Computed values

GW (G₀W₀@PBE) run on CdZn2Se3 [P3m1] (remark: doubtful: differences from other cells or methods may come from unequal k-meshes, smearings or other settings) finished: computed electronic band gap = 1.44 eV